Calculations on LaZnF5 in No. 15 with r2SCAN shifted to the HSE06 gap yield a direct-transition absorption onset at α = 1 × 10⁴ cm⁻¹ of 8.07 eV, a calculated E_onset − Eg of 0.51 eV, a direct-transition absorption onset at α = 10 × 10⁴ cm⁻¹ of 9.18 eV, an α_direct at λ = 589 nm of 0.00 per μm and an ideal solar conversion efficiency of a 0.5 micron thick PV cell without phonon-assisted absorption of 0.0 %.
With r2SCAN+rVV10 shifted to the HSE06 gap, we obtain for CsNaLaCl5 in C2/c a direct-transition absorption onset at α = 1 × 10⁴ cm⁻¹ of 6.41 eV, a calculated E_onset − Eg of 0.08 eV, a direct-transition absorption onset at α = 10 × 10⁴ cm⁻¹ of 6.55 eV, an α_direct at λ = 589 nm of 0.00 per μm and an ideal solar conversion efficiency of a 0.5 micron thick PV cell without phonon-assisted absorption of 0.0 %.
With r2SCAN shifted to the HSE06 gap, we obtain for BiInO3 in C2/c a direct-transition absorption onset at α = 1 × 10⁴ cm⁻¹ of 4.37 eV, a calculated E_onset − Eg of 0.19 eV, a direct-transition absorption onset at α = 10 × 10⁴ cm⁻¹ of 4.65 eV, an α_direct at λ = 589 nm of 0.00 per μm and an ideal solar conversion efficiency of a 0.5 micron thick PV cell without phonon-assisted absorption of 0.0 %.
With r2SCAN shifted to the HSE06 gap, we obtain for NaLiHg2F6 in R-3 a direct-transition absorption onset at α = 1 × 10⁴ cm⁻¹ of 4.27 eV, a calculated E_onset − Eg of 0.30 eV, a direct-transition absorption onset at α = 10 × 10⁴ cm⁻¹ of 4.93 eV, an α_direct at λ = 589 nm of 0.00 per μm and an ideal solar conversion efficiency of a 0.5 micron thick PV cell without phonon-assisted absorption of 0.0 %.